Simulation summary

## Rh3Pb2Se2 in R-3m, Te substituting for Se, 1 in 8
GGA-PBEsol results
electronic DOS in a window of about ±0.4 eV centered on the Fermi energy: 0.496 states/eV per atom

## Sr-122 in I4/mmm, neutral arsenic antisite on the iron site, simulation box of 25 atoms
GGA-PBEsol results
electronic DOS in a window of about ±0.4 eV centered on the Fermi energy: 0.804 states/eV per atom
spin polarization near the Fermi level: -8.61 %
total magnetization of the cell: 1.952 Bohr magnetons
largest local magnetic moment (spin contribution): 0.867 Bohr magnetons

## CHfNZr in I-4m2
TPSS results
electronic DOS in a window of about ±0.4 eV centered on the Fermi energy: 0.222 states/eV per atom

## HfSeTe in P3m1, bismuth incorporated on the selenium sublattice, 1/9 substitution
LDA results
electronic DOS in a window of about ±0.4 eV centered on the Fermi energy: 0.317 states/eV per atom

## ditantalum silicide in Fm-3m, neutral silicon vacancy, simulation box of 24 atoms
r²SCAN results
electronic DOS in a window of about ±0.4 eV centered on the Fermi energy: 0.598 states/eV per atom

## AlNi2Ti in Fm-3m, neutral nickel vacancy, simulation box of 32 atoms
GGA-PBEsol results
electronic DOS in a window of about ±0.4 eV centered on the Fermi energy: 0.778 states/eV per atom

## BaNb3O6 in Cm, neutral oxygen vacancy, simulation box of 30 atoms
LDA results
electronic DOS in a window of about ±0.4 eV centered on the Fermi energy: 0.448 states/eV per atom

## O9RuSr3TiZr in P3m1
r²SCAN results
electronic DOS in a window of about ±0.4 eV centered on the Fermi energy: 0.161 states/eV per atom
spin polarization near the Fermi level: -99.16 %
largest local magnetic moment (spin contribution): 1.113 Bohr magnetons

## cobalt aluminide in P213, neutral aluminum antisite on the cobalt site, simulation box of 32 atoms
GGA-PBE results
electronic DOS in a window of about ±0.4 eV centered on the Fermi energy: 0.808 states/eV per atom
spin polarization near the Fermi level: -7.60 %
largest local magnetic moment (spin contribution): 0.363 Bohr magnetons

## CN5Ti6 in C2/m, oxygen incorporated on the nitrogen sublattice (site 3 of 3), dopant: O, 20%
LDA results
electronic DOS in a window of about ±0.4 eV centered on the Fermi energy: 0.404 states/eV per atom

## CHfNW in P3m1, fluorine incorporated on the carbon sublattice, 1/9 substitution
r²SCAN results
electronic DOS in a window of about ±0.4 eV centered on the Fermi energy: 0.314 states/eV per atom

## CaF2-type cobalt disilicide
LDA results
electronic DOS in a window of about ±0.4 eV centered on the Fermi energy: 0.337 states/eV per atom